Simulation summary

Compound; Symmetry; System; Functional; Shear modulus G [GPa]; Young's modulus [GPa]; expt.
SnMn3N antiperovskite; -; -; r2SCAN; 59.7; 147; -
Ir4Ni3Re2; P4/mmm, #123; -; r2SCAN; 164; 422; -
BeCoTbSi; Cmcm, #63; -; PBE; 74.1; 183; -
AlNiPt2; P4/mmm, #123; -; PBE; 92.3; 241; -
OsThGe3; I4mm, #107; -; r2SCAN; 53; 139; -
Zn5Au4Ir; P4mm, #99; -; r2SCAN; 29; 82; -
LuY3AgAu3; R-3m; no spin; r2SCAN; 34; 90; -
NeTl2Ca3O4; P-3m1, #164; -; r2SCAN+rVV10; 18.8; 47.2; -
Ti3AlTlO8; R-3m, #166; -; r2SCAN+rVV10; 34; 87; -
La2SiB7; Pmc2_1, #26; -; r2SCAN; 140.8; 326; -
Ti2La3N6; I4/mmm, #139; -; r2SCAN; 77.8; 201; -
TlLu2CuS4; Cmcm; -; r2SCAN+rVV10; 36; 91; -
AlVOs2; P4/mmm, #123; -; r2SCAN; 159; 402; -
rutile TiO2; P42/mnm; -; r2SCAN; 120; 307; shear modulus 112.04 GPa (rutile, single crystal, 298 K, Hill average from single-crystal constants, ultrasonic pulse), Young's modulus 290 GPa (rutile)
TiP2; Pnma; -; r2SCAN; 96; 233; -
LiSi2B; P4_2/mnm, #136; -; r2SCAN; 46; 120; -